DFT results

Formula  Space group  Case  Theory  Remark  Result
the reaction BI* + H* → HI* + B* on Mo(321)  -  -  harmonic transition-state theory on r2SCAN+rVV10//rev-vdW-DF2  the same calculation in rev-vdW-DF2 missed its lab check on barriers; only an estimate, as no saddle converged  log10 of the forward rate constant in s⁻¹ (200 °C, per site at unit coverages) 2.1; log10 of the forward rate constant in s⁻¹ (300 °C, per site at unit coverages) 4.1; log10 of the forward rate constant in s⁻¹ (400 °C, per site at unit coverages) 5.6
Si(100)-(2×1), with one H on each dimer atom  -  SiH2I2 adsorbed, 1.18 nm² cell  transition-state theory on optB88-vdW//r2SCAN+rVV10  not checked against measurements  log10 of the rate constant of molecular desorption in s⁻¹ (150 °C) 12.2
amorphous ternary oxide containing indium and zinc in a mole ratio of 1 to 5  -  Zn atom (neighbours O at 1.91, 1.96, 2.02 and 2.18 Å; H at 1.74 Å; nearest metal Zn at 2.65 Å; 1.74 Å from the defect) at interstitial H (charge 0; as H on metal; nearest metals Zn at 1.7 Å, Zn at 2.2 Å, Zn at 2.6 Å, In at 2.6 Å and Zn at 2.6 Å)  r2SCAN  a learned potential made the glass; this form is never the stable one in HSE06  net s spin on the atom (in its PAW sphere) 0.001 electrons; net p spin on the atom (in its PAW sphere) 0.004 electrons; net d spin on the atom (in its PAW sphere) 0.060 electrons
the transition state of the gas-phase addition MoO2(acac)2 + NH3 → MoO(acac)2(NH2)(OH)  -  singlet path; acac: acetylacetonate  ωB97X-D3(BJ)  -  H-N distance (breaking bond) 1.33 Å; H-N Mayer bond order (breaking bond) 0.38; Mo-N distance (forming bond) 2.20 Å; Mo-N Mayer bond order (forming bond) 0.80; H-O distance (forming bond) 1.15 Å; H-O Mayer bond order (forming bond) 0.56
dissociative attachment process e + MoClI → I + MoCl⁻ in the gas phase  -  -  B2GP-PLYP-D3(BJ)//ωB97X-D3(BJ)  not checked against measurements; a ground state's spin is unsure  thermochemical threshold energy at 0 K 1.68 eV
amorphous ternary oxide containing gallium and zinc in a mole ratio of 1 to 1  -  H atom (neighbours Zn at 1.66 Å (which has 3 O), Zn at 1.68 Å (3 O); nearest O at 2.45 and 2.49 Å) at an O vacancy holding one H (charge 0; as H on metal; the missing O was bonded to 1 Ga and 3 Zn; nearest metals Zn at 2.0 Å, Zn at 2.0 Å, Ga at 2.0 Å, Zn at 2.1 Å and Zn at 3.6 Å)  HSE06 on r2SCAN geometries  a learned potential made the glass; this form is never the stable one in HSE06  net s spin on the atom (in its PAW sphere) 0.001 electrons
amorphous In-Ga-Zn oxide (In:Ga:Zn = 10:1:1)  -  O atom (of a hydroxyl; neighbours In at 2.07 Å (which has 6 O), In at 2.26 Å (6 O); H at 0.984 Å; 0.98 Å from the defect) at interstitial H (charge +1; as a hydroxyl; nearest metals Ga at 2.4 Å, In at 2.6 Å, In at 2.9 Å, In at 3.1 Å and In at 3.3 Å)  HSE06 on r2SCAN geometries  such values missed their lab check; a learned potential made the glass; includes a lasting rearrangement of the glass  quadrupole coupling C_Q of ¹⁷O -5.37 MHz; field-gradient asymmetry η 0.73
gas-phase reaction In(OH) → In + OH  -  -  a collision-limit estimate on CCSD(T)//PBE0-D3(BJ)  not checked against measurements; spin-orbit coupling is treated only roughly  log10 of an upper bound on the high-pressure rate constant in s⁻¹ (200 °C) -27.8; log10 of an upper bound on the high-pressure rate constant in s⁻¹ (300 °C) -20.3; log10 of an upper bound on the high-pressure rate constant in s⁻¹ (400 °C) -15.0
the aqueous cleavage of the Si-N bond of Si(NH2)F2-NH2 (a cluster model of silicon nitride) by water  -  3 further explicit waters, in pure water, associative path  ωB97M-V/C-PCM//B3LYP-D4  this method missed its lab check; the change with temperature is unreliable; ωB97M-V's Si-N barriers are far below those from measured etch rates  log10 of the Eyring rate per bond in s⁻¹ (80 °C, in pure water) 4.3; log10 of the Eyring rate per bond in s⁻¹ (160 °C, in pure water) 4.2
bare Pt(111) surface  -  reaction HfCl4 → HfCl3* + Cl* at a full inhibitor layer of 3-hexyne (bound by hexyne → C6H9* + ½ H2; 3.0 per nm²), less one molecule per cell,, in-plane cell area 1.67 nm²  r2SCAN+rVV10  -  reacting Hf-Cl distance at the transition state 3.59 Å; reacting Hf-Pt distance at the transition state 3.60 Å; reacting Cl-Pt distance at the transition state 2.39 Å
an isolated pair of neutral Lu and Os atoms  -  lowest electronic state found, spin-unrestricted  scalar-relativistic r2SCAN  -  expectation value of S² (0.45 Å apart) 1.77; expectation value of S² (0.5 Å apart) 1.76; expectation value of S² (0.6 Å apart) 0.75; expectation value of S² (0.7 Å apart) 0.75; expectation value of S² (0.8 Å apart) 0.75; expectation value of S² (0.9 Å apart) 0.75
volume diffusion of Cd in fcc Cu  -  -  PBEsol  the same calculation in r2SCAN missed its lab check  activation energy including any defect formation 1.83 eV
an isolated pair of neutral Sr and Sb atoms  -  lowest electronic state found, head-on collision, by centre-of-mass energy  scalar-relativistic CCSD(T)  not checked against measurements  distance of closest approach (at 1000 eV) 0.697 Å; distance of closest approach (at 3000 eV) 0.4894 Å
the transition state in the aqueous cleavage of the Ge-Ge bond of Ge(GeH3)2F-GeH3 (a cluster model of germanium) by water  -  3 further explicit waters, in pure water, direct path with no adduct; at this point: Ge-O forms, Ge-Ge breaks and H transfer  B3LYP-D4/C-PCM  -  Ge-Ge distance (bond to the leaving group) 3.643 Å; magnitude of the imaginary frequency 42 cm-1; Ge-O distance (forming bond) 1.924 Å; angle between the forming bond and the bond to the leaving group 63 degrees
Sn at the (10-12)[1-210] symmetric tilt grain boundary in hcp Ru  -  areal solute density 1.46 atoms/nm²  r2SCAN  this method missed its lab check  segregation energy from its most stable site in bulk Ru (negative if bound) (most stable site) -0.50 eV
pristine Rh(111)  -  surface Rh atom (bonded to 9 Rh, and to C of the adsorbate; 0.1 Å above the adsorbate-free surface's top heavy atom) beside intact adsorbed hexafluoroacetylacetone (enol), surface concentration Γ = 1.01 nm⁻²  PBEsol ΔSCF on r2SCAN+rVV10 geometries  its lab check passed, but had no case like this  core-level Rh 3d5/2 binding energy (from the Fermi level, calibrated to one measured line) 306.94 eV; core-level Rh 3d5/2 binding-energy shift (relative to the substrate's own line) -0.28 eV
SiMe3(NHSiMe3) adsorbed on fluorinated monoclinic ZrO2(-111), with 18.0 F per nm²  -  coverage 0.75 per nm², intact  RPBE-D3//r2SCAN+rVV10  not checked against measurements; the surface is metastable, as it has a lower form; a bond of the surface opens  adsorption energy (negative if bound) -1.04 eV
NH₂_ads → NH_ads + H_ads on aluminum-terminated Al₃Ti(110)  -  -  rev-vdW-DF2  -  N-H distance in the transition state (breaking bond) 1.43 Å; magnitude of the transition state's imaginary frequency (rigid slab) 1270 cm-1; net Bader charge on the adsorbate in the transition state -1.46 e; zero-point correction to the forward barrier -0.19 eV
NiSi  Pnma  freestanding 0.67 nm thick membrane with (010) surface orientation, made, 4 atomic layers thick, top surface covered by an ordered fluorine overlayer at 3.5 atoms nm⁻²  r2SCAN  -  density of states at the Fermi level (per atom of the conductor) 0.360 states/(eV atom)
non-crystalline In–Ga–Zn oxide with [In]:[Ga]:[Zn] = 4:1:1  -  In atom (bonded to 5 O; to 6 O without the defect; 2.35 Å from the defect) at an O vacancy (charge 0; the missing O was bonded to 4 In; nearest metals In at 1.7 Å, In at 1.9 Å, In at 2.4 Å, In at 2.7 Å and In at 3.5 Å)  LAK on r2SCAN geometries  such values missed their lab check, which had only other elements; a learned potential made the glass  quadrupole coupling C_Q of ¹¹⁵In -120 MHz
amorphous Ga-Zn oxide (Ga:Zn = 1:2)  -  O atom (bonded to 4 Zn; 2.30 Å from the defect) at an O vacancy (charge +2; the missing O was bonded to 4 Zn; nearest metals Zn at 2.1 Å, Zn at 2.4 Å, Zn at 2.5 Å, Zn at 2.9 Å and Ga at 3.0 Å)  HSE06 on r2SCAN geometries  such values missed their lab check; a learned potential made the glass; includes a lasting rearrangement of the glass  quadrupole coupling C_Q of ¹⁷O -2.31 MHz
β-Si3N4(0001) with 6.0 OH and 6.0 NH per nm²  -  etch step (*N)SiF3 + HF(g) + NH3(g) → *NH + NH3(g) + SiF4(g) (HF breaking the last Si-N back bond, with NH3 as the proton's relay; once the site has reacted with 2 HF), 1.50 nm² cell  rev-vdW-DF2//r2SCAN+rVV10  r2SCAN+rVV10 missed its lab check on barriers; a lower adsorbed state, with the proton already passed, may exist; a proton is already shared or passed in the adsorbed state; the surface is metastable, as it has a lower form  activation barrier (from the adsorbed state) 1.24 eV
thermal ALD of CuAl2 on Al-terminated θ-CuAl2(001) from [Cu(Me-amd)]2, then Al(C2H5)3  -  doses: 10 Pa for 2 s then 100 Pa for 10 s, with 5 s purges, Me-amd: N,N'-dimethylacetamidinate  a mean-field microkinetic model on optB88-vdW//rev-vdW-DF2 (worse than guessing on published processes)  this model missed its lab check; growth from the precursor alone may be false; the precursor already loosens a ligand as it lands; the model has no sink for the precursor's carbon, so any that stays limits growth; saturation is unsure, as dense layers rebuild the surface; no growth of CuAl2, with solid AlN favoured; that may be false, as this functional puts deposition too far uphill  net Al growth per cycle (100 °C) 0.00 atoms/nm²; net Cu growth per cycle (100 °C) 0.00 atoms/nm²
solid ScF₃  Pm-3m  etch reaction ScF3(s) + 3 CH3OH(g) → Sc(OCH3)3(g) + 3 HF(g)  r2SCAN+rVV10  -  overall reaction energy per atom removed 5.38 eV
dehydrated amorphous SiO₂ with strained, exposed Si sites and 1.4 free OH/nm²  -  N atom (bonded to 3 H, and to Si of the surface) of intact adsorbed NH3, surface concentration Γ = 0.69 nm⁻²  PBEsol ΔSCF on r2SCAN+rVV10 geometries  not checked against measurements; one small patch, and a learned potential made the glass; the surface is metastable, as it has a lower form  core-level N 1s binding-energy shift (relative to N bonded to 3 H in gaseous NH3) 2.78 eV
gas-phase reaction Sb(CF3)3 → Sb(CF3)2 + CF3  -  -  a collision-limit estimate on PBE0-D3(BJ)  not checked against measurements  log10 of an upper bound on the high-pressure rate constant in s⁻¹ (200 °C) -3.9; log10 of an upper bound on the high-pressure rate constant in s⁻¹ (300 °C) 0.2; log10 of an upper bound on the high-pressure rate constant in s⁻¹ (400 °C) 3.1
gas-phase dissociation GeMe3Cl → GeMe3 + Cl  -  -  r2SCAN-D4//ωB97X-D3(BJ)  not checked against measurements  bond dissociation energy at 0 K 4.44 eV
amorphous InGaZnO4 of low density (5.53 g/cm³)  -  O atom (of a hydroxyl; neighbours In at 2.26 Å (which has 6 O), In at 2.30 Å (6 O), In at 2.46 Å (6 O); H at 0.970 Å; 0.97 Å from the defect) at interstitial H (charge -1; as a hydroxyl; nearest metals In at 2.5 Å, In at 2.7 Å, Zn at 2.7 Å, In at 2.7 Å and In at 2.9 Å)  LAK on r2SCAN geometries  such values missed their lab check; a learned potential made the glass; metals trap two of the electrons, and in HSE06 such forms are almost never as stable as charge +1; includes a lasting rearrangement of the glass; the sign means little, as η is near 1  quadrupole coupling C_Q of ¹⁷O -6.43 MHz; field-gradient asymmetry η 0.77
one Cr atom on free-standing pristine monolayer 1T-HfS2  -  -  rev-vdW-DF2 on r2SCAN+rVV10 geometries  the same calculation in r2SCAN+rVV10 missed its lab check  binding energy (at its deepest site, against the free atom, positive if bound) 2.65 eV
the Σ33 (225)[1-10] symmetric tilt grain boundary in rock-salt TiN  -  -  r2SCAN  not checked against measurements  grain boundary energy 2.782 J/m²; excess volume per area 0.56 Å
Pt₂LuSi₂  I4/mmm  structure optimized with r2SCAN  HSE06 + Boltzmann transport with a constant mean free path  the same calculation in r2SCAN missed its lab check  apparent carrier density from the size of the mean Hall coefficient at 295 K 4.03 ×10²² cm⁻³; Hall mobility at 295 K per nm of mean free path 1.37 cm²/(V s)
ZrCu5  F-43m  r2SCAN structure  r2SCAN with spin–orbit coupling  -  product ρλ of resistivity and mean free path (constant mean free path) 11.3 ×10⁻¹⁶ Ω m²